formula	system	method	remark	result
the reaction Rh(CH3NC(CH2)NCH3)(CO)2* → Rh(CO)2* + CH3NC(CH2)NCH3* on Si-terminated MnP-type RhSi(011) (axes b < a < c)	-	r²SCAN+rVV10//rev-vdW-DF2	this method puts whole depositions too far uphill	surface reaction energy ΔE, each adsorbate in its own cell -0.15 eV
amorphous In-Zn oxide (In:Zn = 1:3)	O atom (neighbours Zn at 1.97 Å (which has 3 O), In at 2.10 Å (5 O), In at 2.21 Å (6 O), Zn at 2.23 Å (4 O); 2.64 Å from the defect) at an O vacancy holding one H (charge +1; as H on metal; the missing O was bonded to 4 Zn; nearest metals Zn at 1.7 Å, Zn at 2.0 Å, Zn at 2.4 Å, Zn at 2.6 Å and Zn at 3.4 Å)	HSE06 ΔSCF on r²SCAN geometries	not checked against measurements; a learned potential made the glass; includes a lasting rearrangement of the glass; without the cell's charged background, about 0.2 eV higher per unit of positive charge	ΔEB(O 1s) with respect to the pristine-film O average 0.16 eV